Within r2SCAN+rVV10, hexagonal Ba₁₀Bi₃Sb₃ (space group P6̄2m) is found to have a mn* parallel to the (001) plane of 1.0 m0 and an electron effective mass me* along the c direction of 0.38 m0.